Calculated properties

Within HSE06-D3(BJ)//r²SCAN+rVV10, the reaction [C4H9S]* + Ru(tmm)(CO)3 → [C4H9S]Ru(tmm)(CO)2* + CO (Ru(tmm)(CO)3 = tricarbonyl(trimethylenemethane)ruthenium) at a full inhibitor layer of butanethiol (bound by BuSH → C4H9S* + H*; 0.8 per nm²) on bare noncrystalline HfO2 (1.19 nm² of surface per supercell) (remark: not checked against measurements; one patch of a glass that a learned potential made) is found to have a reaction energy to the adsorbed products, relative to the separated reactants of -0.59 eV and a net reaction energy with reactants and products at infinite separation of -0.28 eV.

Within rev-vdW-DF2//r²SCAN+rVV10, the reaction C3H4F3S* → C3H4F3* + S* at a full inhibitor layer of CF3C2H4SH (bound by CF3C2H4SH → C3H4SF3* + ½ H2; 6.1 per nm²) on bare W(110) (1.48 nm² cell) (remark: r2SCAN+rVV10 missed its lab check on layers' densities and losses; the products may lie far above their lowest places) is found to have a reaction energy ΔE, products in the adsorbed state of -0.43 eV.

Within r²SCAN+rVV10, the reaction RuCpEt(CO)2 → Ru(C5H5)Et(CO)* + CO* (RuCpEt(CO)2 = dicarbonyl(cyclopentadienyl)(ethyl)ruthenium) on clean TiN(100) surface (1.16 nm² of surface per supercell) (remark: not checked against measurements) is found to have an annealed-surface reaction energy, separated reactants to adsorbed products of -1.26 eV.

Within rev-vdW-DF2//r²SCAN+rVV10, the reaction Si-H* + Hf(MeCp)2Me(OMe) → Si-Hf(MeCp)2(OMe)* + CH4 (Hf(MeCp)2Me(OMe) = methoxo(methyl)bis(methylcyclopentadienyl)hafnium) on dimerized Si(100)-(2×1) slab bearing one NH2 per dimer along one side of the row and one H per dimer along the other (1.18 nm² of surface per supercell) (remark: not checked against measurements; the gaseous product is hardly bound there) is found to have a reaction energy to the adsorbed products, relative to the separated reactants of -0.14 eV.

The reaction Ru(EtCp)2 → Ru(EtCp)* + EtCp* (Ru(EtCp)2 = bis(ethylcyclopentadienyl)ruthenium) at a full inhibitor layer of (dimethylamino)trimethylsilane (bound by SiMe3(NMe2) → SiC5H14N* + ½ H2; 1.9 per nm²) on bare Ir(111) (1.59 nm² cell) was studied in r²SCAN+rVV10 (remark: not checked against measurements; the inhibitors move aside, over an unknown barrier), where its reaction energy to the adsorbed products, relative to the separated reactants equals 1.46 eV.

The reaction CCTBA → Co2(CO)5(C6H10)* + CO (CCTBA = dicobalt hexacarbonyl tert-butylacetylene) on non-crystalline Si3N4 with 4.3 surface NH2 and 4.3 surface NH per square nanometer (1.16 nm² of surface per supercell) was studied in optB88-vdW//r²SCAN+rVV10 (remark: not checked against measurements; its edge-sharing tetrahedra may be unusually reactive; one patch of a glass that a learned potential made; the reference surface relaxed to a lower form; the slab has a lower form), where its reaction energy to the adsorbed products, relative to the separated reactants equals -0.46 eV, its net reaction energy with reactants and products at infinite separation equals -0.15 eV and its E_des of the gaseous product equals 0.31 eV.

Within ωB97M-V//r²SCAN+rVV10, the reaction O-H* + AlH3(NMe3) → O-AlH2(NMe3)* + H2 (AlH3(NMe3) = trihydrido(trimethylamine)aluminium) on a-SiO2 (4.1 OH/nm²) (1.45 nm² of surface per supercell) (remark: not checked against measurements; one patch of a glass that a learned potential made; the slab has a lower form) is found to have a reaction energy to the adsorbed products, relative to the separated reactants of -2.30 eV, a net reaction energy with reactants and products at infinite separation of -2.21 eV and an E_des of the gaseous product of 0.08 eV.

Within HSE06-D3(BJ)//r²SCAN+rVV10, the reaction Ru(EtCp)2 → Ru(EtCp)* + EtCp* (with further changes of bonds, opening one of the surface's Si-Ge bonds; Ru(EtCp)2 = bis(ethylcyclopentadienyl)ruthenium) on Si0.5Ge0.5(100), with OH on each dimer's Si and H on its Ge, on alternate sides of the row (1.22 nm² cell) (remark: not checked against measurements; one random arrangement of the alloy) is found to have a reaction energy to the adsorbed products, relative to the separated reactants of 1.20 eV.